| Compound | Space group | Case | Theory | Remark | Result |
|---|---|---|---|---|---|
| MgPbCSe | R3m | (11-20) surface, 5.9 Å film | DFT-PBEsol | doubtful: the cells may differ in a second way, such as a distortion that only some of them made, so their differences needn't come from the stated change | mean distance to the nearest neighbour 2.165 Å; distance between the film's outermost nuclei 5.592 Å; shortest distance between two atoms 1.273 Å |
| costibite (CoSbS) | - | - | rev-vdW-DF2 | - | density of states within about 0.4 eV of the Fermi level 0.250 states/eV per atom |
| BaGa2 | P4/nmm | Zn substituting for Ga (site 2 of 2), 1 in 16 | PET-OMAD-S (machine-learned potential) | - | substitution energy 0.51 eV |
| Si2GeSn | R3m | neutral Va_Ge defect, cell size N_atoms = 28 | DFT-PBEsol | - | density of states within about 0.4 eV of the Fermi level 0.216 states/eV per atom |